{"formula": "low-density amorphous InGaZnO4 (5.53 g/cm³)", "case": "O atom (of a hydroxyl; neighbours Ga at 1.92 Å (which has 4 O), Zn at 1.96 Å (4 O), Zn at 2.39 Å (5 O); H at 0.974 Å; 0.97 Å from the defect) at interstitial H (charge +1; as a hydroxyl; nearest metals Zn at 2.3 Å, Ga at 2.4 Å, Zn at 2.8 Å, Zn at 2.9 Å and Zn at 3.1 Å), 1 eV broadening, energy scale calibrated to ZnO's measured peak", "xc": "r2SCAN with half a core hole", "remark": "not checked against measurements; a learned potential made the glass", "peak cross-section of the O K-edge absorption (1st of 2 peaks) [Mb]": 1.19, "peak cross-section of the O K-edge absorption (2nd of 2 peaks) [Mb]": 1.33}
{"formula": "methylated amorphous SiO2 (a model of SiOCH), with 2.8 Si-CH3 and 1.4 OH per nm²", "case": "reaction GeH4 → GeH3* + H* (with the H going to the surface's O, opening one of the surface's Si-O bonds), 1.45 nm² cell", "xc": "r2SCAN+rVV10", "remark": "one patch of a glass that a learned potential made; the slab may have a lower form", "Bader charge of the reacting O atom at the transition state [e]": -1.56, "Bader charge of the reacting Si atom at the transition state [e]": 2.97, "Bader charge of the reacting Ge atom at the transition state [e]": 0.61, "Bader charge of the reacting H atom at the transition state [e]": 0.59}